- (2×2) phase of fcc-site O on Ir(111) at 1/4 ML coverage, surface Ir atom (bonded to 9 Ir, and to N of the adsorbate; 1.2 Å below the adsorbate-free surface's top heavy atom) beside intact adsorbed MeNH2, adsorption density 0.98 nm⁻²: r²SCAN+rVV10 shortest Ir-Ir bond distance 2.72 Å, longest Ir–Ir bond length 2.75 Å, r(Ir_surf–N_ads) 2.15 Å